La2CoHfO6 (Fm-3m, No. 225) | r2SCAN meta-GGA (remark: not the ground state) | net spin moment: 0.30 μB/atom
AuGaSeTe (P4/mmm, No. 123) | DFT (PBEsol) | ρ: 8.873 g/cm^3 | mean nearest-neighbor separation: 2.788 Å | unit-cell parameter a: 3.985 Å | length of lattice vector c: 5.576 Å | mean Au-site bond distance (CN = 13): 3.431 Å
Al3Sb2P (I-4m2, No. 119) | DFT (PBE) | stiffness matrix element C33: 86.51 GPa | stiffness matrix element C44: 40.86 GPa
In6Ga2Te3Se5 (Pm, No. 6), (001)-plane biaxial strain: -1% | HSE06@PBE | calculated direct band gap: 0.970 eV